Compound & System & Method & Remark & Result \\
\hline
L12 Pt₃Sn & r²SCAN geometry & LAK + Boltzmann transport with a constant mean free path & not checked against measurements; the lattice has imaginary phonons at 295 K in one or more functionals & three-axis average of the transverse orbital MR at a field-mean free path product of 100 T nm 0.87 %; three-axis average of the transverse orbital MR at a field-mean free path product of 1000 T nm 42 %; three-axis-averaged longitudinal orbital magnetoresistance at Bλ = 100 T·nm 0.089 %; three-axis-averaged longitudinal orbital magnetoresistance at Bλ = 1000 T·nm 1.4 % \\
asymmetric 44.4° grain boundary (1 -11 5)/(-1 -1 1) (Σ21) in CsCl-type IrAl & - & r2SCAN meta-GGA & - & largest Voronoi-vertex distance to the nearest nucleus 2.22 angstrom \\
H-capped silicon (100)-(2×1) surface, one H on each atom of the dimers & reaction SiCl4 → SiCl3* + Cl* (opening one of the surface's Si-Si bonds), supercell area 1.18 nm², p_gas = 10 Pa & transition-state theory on optB88-vdW//r²SCAN+rVV10 & r2SCAN+rVV10 missed its lab check on sticking probabilities; other bonds change too; with estimated vibrations & common logarithm of the forward reaction rate coefficient (per second, from the adsorbed state) at 250 °C -7.2 \\
silanol-terminated SiO₂ (α-cristobalite, (101) face) with 4.9 single ≡Si–OH sites per nm² & F atom (in F4H2NW; bonded to W; accepting 2 H bonds from O; one of 4 alike) of the adsorbed product of the step O-WF5* + NH3 → O-WF4(NH2)* + HF (earlier: WF6 binds at O-H and loses F as HF), 0.61 nm⁻² coverage & HSE06 ΔSCF on r²SCAN+rVV10 geometries & not checked against measurements; the product may have lower forms & chemical shift ΔEb of the fluorine 1s binding energy relative to fluorine bonded to tungsten in WF₆ vapour -2.11 eV \\
carbon–chlorine neutral-atom pair in isolation & state: lowest found, ratio: interaction energy / unscreened nuclear repulsion energy & scalar-relativistic r²SCAN & not checked against measurements & screening function at r = 1.4 Å -0.00297 \\
the gas-phase dissociative ionization e⁻ + BH3(CO) → BH2(CO) + H⁺ + 2 e⁻ & - & ωB97M-V//ωB97X-D3(BJ) & not checked against measurements & 0 K thermochemical threshold energy 16.75 eV \\
p-OSG (SiCOH) with 2 CH3 per 3 Si (cell composition Si₂₇C₁₈O₄₅H₅₄) & one CO molecule & transition-state theory on r²SCAN on r²SCAN+rVV10 geometries & not checked against measurements; the glass is a bond-switching model; uncertain by an order of magnitude or more; a real film may be far more permeable; in some cells what the saddle joins is unconfirmed, or a lower path may be missing, or the top is approximate, as no saddle converged, or the gas only turns or shifts at the saddle & median log10 gas permeability over 5 cells (mol·m⁻¹·s⁻¹·Pa⁻¹, dilute limit, 25 °C) -13.3; median log10 gas permeability over 5 cells (mol·m⁻¹·s⁻¹·Pa⁻¹, dilute limit, 200 °C) -13.2; median log10 gas permeability over 5 cells (mol·m⁻¹·s⁻¹·Pa⁻¹, dilute limit, 400 °C) -13.1 \\
Ir(111) surface with a 1/4 ML (2×2) oxygen overlayer in fcc hollow sites & surface Ir atom (bonded to H, O and 9 Ir, and to B of the adsorbate; 1.0 Å below the adsorbate-free surface's top heavy atom; one of 2 alike) beside intact adsorbed BH3, 0.98 nm⁻² coverage & RPBE ΔSCF on r²SCAN+rVV10 geometries & its lab check passed, but had no case like this; at best metastable, as a reacted form is lower & Ir 4f7/2 core-level binding energy (CLBE, Fermi-level reference, aligned to one measured peak) 61.15 eV; Ir 4f7/2 relative binding energy (substrate line set to zero) 0.34 eV \\